Task: estimate the r2SCAN+rVV10 result for SnIrTeSe₆ (P3̄1m, no. 162).
Answer: enthalpy of formation -0.29 eV atom⁻¹